Calculated properties

gaseous InCl2(OH2) (name: aquadichloroindium) was studied in G0W0@ωB97X-D3(BJ)//ωB97X-D3(BJ) (remark: not checked against measurements), where its negative of the energy of occupied level 1 relative to vacuum, counted from the highest, degenerate levels grouped equals 8.7 eV, its negative of the energy of occupied level 2 relative to vacuum, counted from the highest, degenerate levels grouped equals 11.2 eV, its negative of the energy of occupied level 3 relative to vacuum, counted from the highest, degenerate levels grouped equals 11.4 eV, its negative of the energy of occupied level 4 relative to vacuum, counted from the highest, degenerate levels grouped equals 11.7 eV, its negative of the energy of occupied level 5 relative to vacuum, counted from the highest, degenerate levels grouped equals 11.8 eV and its negative of the energy of occupied level 6 relative to vacuum, counted from the highest, degenerate levels grouped equals 12.4 eV.
gaseous CrO2F (name: fluorodioxochromium) was studied in G0W0@ωB97X-D3(BJ)//ωB97X-D3(BJ) (remark: not checked against measurements), where its negative of the energy of occupied level 1 relative to vacuum, counted from the highest, degenerate levels grouped equals 11.5 eV, its negative of the energy of occupied level 2 relative to vacuum, counted from the highest, degenerate levels grouped equals 12.6 eV, its negative of the energy of occupied level 3 relative to vacuum, counted from the highest, degenerate levels grouped equals 13.7 eV, its negative of the energy of occupied level 4 relative to vacuum, counted from the highest, degenerate levels grouped equals 14.0 eV, its negative of the energy of occupied level 5 relative to vacuum, counted from the highest, degenerate levels grouped equals 14.0 eV and its negative of the energy of occupied level 6 relative to vacuum, counted from the highest, degenerate levels grouped equals 14.6 eV.
Within G0W0@ωB97X-D3(BJ)//ωB97X-D3(BJ), gaseous ZrCpBr (name: bromo(cyclopentadienyl)zirconium) (remark: not checked against measurements) is found to have a negative of the energy of occupied level 1 relative to vacuum, counted from the highest, degenerate levels grouped of 6.4 eV, a negative of the energy of occupied level 2 relative to vacuum, counted from the highest, degenerate levels grouped of 6.8 eV, a negative of the energy of occupied level 3 relative to vacuum, counted from the highest, degenerate levels grouped of 9.5 eV, a negative of the energy of occupied level 4 relative to vacuum, counted from the highest, degenerate levels grouped of 10.2 eV, a negative of the energy of occupied level 5 relative to vacuum, counted from the highest, degenerate levels grouped of 10.8 eV and a negative of the energy of occupied level 6 relative to vacuum, counted from the highest, degenerate levels grouped of 13.7 eV.
Within G0W0@ωB97X-D3(BJ)//ωB97X-D3(BJ), gaseous IrClBr2 (name: dibromochloroiridium) (remark: not checked against measurements) is found to have a negative of the energy of occupied level 1 relative to vacuum, counted from the highest, degenerate levels grouped of 9.2 eV, a negative of the energy of occupied level 2 relative to vacuum, counted from the highest, degenerate levels grouped of 9.6 eV, a negative of the energy of occupied level 3 relative to vacuum, counted from the highest, degenerate levels grouped of 9.7 eV, a negative of the energy of occupied level 4 relative to vacuum, counted from the highest, degenerate levels grouped of 10.0 eV, a negative of the energy of occupied level 5 relative to vacuum, counted from the highest, degenerate levels grouped of 10.3 eV and a negative of the energy of occupied level 6 relative to vacuum, counted from the highest, degenerate levels grouped of 10.6 eV.
gaseous BMeBr2 (name: dibromo(methyl)borane) was studied in G0W0@ωB97X-D3(BJ)//ωB97X-D3(BJ), where its negative of the energy of occupied level 1 relative to vacuum, counted from the highest, degenerate levels grouped equals 10.6 eV, its negative of the energy of occupied level 2 relative to vacuum, counted from the highest, degenerate levels grouped equals 11.0 eV, its negative of the energy of occupied level 3 relative to vacuum, counted from the highest, degenerate levels grouped equals 11.0 eV, its negative of the energy of occupied level 4 relative to vacuum, counted from the highest, degenerate levels grouped equals 12.0 eV, its negative of the energy of occupied level 5 relative to vacuum, counted from the highest, degenerate levels grouped equals 12.9 eV and its negative of the energy of occupied level 6 relative to vacuum, counted from the highest, degenerate levels grouped equals 13.7 eV.
gaseous TaF5(CO) (name: carbonylpentafluorotantalum) was studied in G0W0@ωB97X-D3(BJ)//ωB97X-D3(BJ) (remark: not checked against measurements), where its negative of the energy of occupied level 1 relative to vacuum, counted from the highest, degenerate levels grouped equals 14.6 eV, its negative of the energy of occupied level 2 relative to vacuum, counted from the highest, degenerate levels grouped equals 15.0 eV, its negative of the energy of occupied level 3 relative to vacuum, counted from the highest, degenerate levels grouped equals 15.3 eV, its negative of the energy of occupied level 4 relative to vacuum, counted from the highest, degenerate levels grouped equals 15.9 eV, its negative of the energy of occupied level 5 relative to vacuum, counted from the highest, degenerate levels grouped equals 16.8 eV and its negative of the energy of occupied level 6 relative to vacuum, counted from the highest, degenerate levels grouped equals 17.3 eV.
Within G0W0@ωB97X-D3(BJ)//ωB97X-D3(BJ), gaseous Zr(vinyl)Cl3 (name: trichloro(vinyl)zirconium) (remark: not checked against measurements) is found to have a negative of the energy of occupied level 1 relative to vacuum, counted from the highest, degenerate levels grouped of 10.8 eV, a negative of the energy of occupied level 2 relative to vacuum, counted from the highest, degenerate levels grouped of 11.2 eV, a negative of the energy of occupied level 3 relative to vacuum, counted from the highest, degenerate levels grouped of 11.7 eV, a negative of the energy of occupied level 4 relative to vacuum, counted from the highest, degenerate levels grouped of 12.1 eV, a negative of the energy of occupied level 5 relative to vacuum, counted from the highest, degenerate levels grouped of 12.4 eV and a negative of the energy of occupied level 6 relative to vacuum, counted from the highest, degenerate levels grouped of 12.7 eV.
gaseous SiH(NH2)3 (name: triaminosilane) was studied in G0W0@ωB97X-D3(BJ)//ωB97X-D3(BJ), where its negative of the energy of occupied level 1 relative to vacuum, counted from the highest, degenerate levels grouped equals 9.5 eV, its negative of the energy of occupied level 2 relative to vacuum, counted from the highest, degenerate levels grouped equals 9.9 eV, its negative of the energy of occupied level 3 relative to vacuum, counted from the highest, degenerate levels grouped equals 10.7 eV, its negative of the energy of occupied level 4 relative to vacuum, counted from the highest, degenerate levels grouped equals 12.6 eV, its negative of the energy of occupied level 5 relative to vacuum, counted from the highest, degenerate levels grouped equals 13.9 eV and its negative of the energy of occupied level 6 relative to vacuum, counted from the highest, degenerate levels grouped equals 14.4 eV.
Within G0W0@ωB97X-D3(BJ)//ωB97X-D3(BJ), gaseous AlF(NH2)2 (name: diamidofluoroaluminium) is found to have a negative of the energy of occupied level 1 relative to vacuum, counted from the highest, degenerate levels grouped of 10.0 eV.
Within G0W0@ωB97X-D3(BJ)//ωB97X-D3(BJ), gaseous AlCl2(Me-amd) (name: dichloro(N,N'-dimethylacetamidinato)aluminium) is found to have a negative of the energy of occupied level 1 relative to vacuum, counted from the highest, degenerate levels grouped of 9.0 eV.
Within G0W0@ωB97X-D3(BJ)//ωB97X-D3(BJ), gaseous ZrH2F (name: fluorodihydridozirconium) (remark: not checked against measurements) is found to have a negative of the energy of occupied level 1 relative to vacuum, counted from the highest, degenerate levels grouped of 7.8 eV, a negative of the energy of occupied level 2 relative to vacuum, counted from the highest, degenerate levels grouped of 10.5 eV, a negative of the energy of occupied level 3 relative to vacuum, counted from the highest, degenerate levels grouped of 11.3 eV, a negative of the energy of occupied level 4 relative to vacuum, counted from the highest, degenerate levels grouped of 15.2 eV, a negative of the energy of occupied level 5 relative to vacuum, counted from the highest, degenerate levels grouped of 15.6 eV and a negative of the energy of occupied level 6 relative to vacuum, counted from the highest, degenerate levels grouped of 34.7 eV.
Within G0W0@ωB97X-D3(BJ)//ωB97X-D3(BJ), gaseous Pd(CO)2 (name: dicarbonylpalladium) (remark: not checked against measurements) is found to have a negative of the energy of occupied level 1 relative to vacuum, counted from the highest, degenerate levels grouped of 8.4 eV, a negative of the energy of occupied level 2 relative to vacuum, counted from the highest, degenerate levels grouped of 9.1 eV, a negative of the energy of occupied level 3 relative to vacuum, counted from the highest, degenerate levels grouped of 9.8 eV, a negative of the energy of occupied level 4 relative to vacuum, counted from the highest, degenerate levels grouped of 14.8 eV, a negative of the energy of occupied level 5 relative to vacuum, counted from the highest, degenerate levels grouped of 16.7 eV and a negative of the energy of occupied level 6 relative to vacuum, counted from the highest, degenerate levels grouped of 19.6 eV.